formula	space group	case	functional	result
tetragonal CsLiNaS4Ta	I-4, tetragonal	3 GPa	DFT (PBEsol)	minimum optical phonon frequency ω_min at the Γ point (imaginary modes negative) 48.06 cm-1; direction-averaged optical dielectric constant 4.630; zero-frequency electronic refractive index (directional average) 2.152; optical birefringence (extraordinary minus ordinary) 0.046
monoclinic Ag2CuO6Pd3	P2/m, monoclinic	at the lattice parameters of Pd3Ag2AuO6	DFT (PBEsol)	minimum optical phonon frequency ω_min at the Γ point (imaginary modes negative) 77.93 cm-1
tetragonal AgAuCuIn	I-4m2, tetragonal	at the lattice parameters of PdAuAgIn	DFT (PBEsol)	minimum optical phonon frequency ω_min at the Γ point (imaginary modes negative) 90.46 cm-1
monoclinic tetrafluoroethylene (C2F4)	P21/c, monoclinic	4 GPa	r2SCAN+D3(BJ)	minimum optical phonon frequency ω_min at the Γ point (imaginary modes negative) 85.31 cm-1